Calculated properties

1. Ca2Ti2SnO8 (C2/m): r²SCAN calculated least direct gap 3.59 eV, calculated band gap with spin-orbit coupling 3.45 eV
2. Na3CrPu2Se6 (C2/m): r²SCAN volume 25.0 Å³ per atom
3. ScHf2TaCo8 (R3m): r²SCAN sizes of spin moments (with spin-orbit coupling, Sc) 0.27 μB, sizes of spin moments (with spin-orbit coupling, Hf) 0.27 μB, sizes of spin moments (with spin-orbit coupling, Ta) 0.31 μB, sizes of spin moments (with spin-orbit coupling, Co) 1.36 μB, net spin moment (with spin-orbit coupling) 8.28 μB per formula unit
4. Y6RuTe2 (P-62m): r2SCAN+rVV10 colour CIELAB (L*) 74, colour CIELAB (a*) -3, colour CIELAB (b*) 2, colour CIELAB (C*) 4